OH-terminated α-cristobalite SiO2(101) with 4.9 single Si-OH groups per nm², band of the bend of CH bonded to two C and Hf (mixed with the C-C stretch of CH bonded to two C and Hf; the 2nd highest in wavenumber of 4 such; 6 modes per cell) at the reacting site after the step O-H* + Hf(MeCp)2Me(OMe) → O-Hf(MeCp)2Me* + MeOH, slab model with a cell area of 1.6 nm²
functional: r2SCAN+rVV10
remark: the product may have lower forms
share of the named motion in the band: 65 %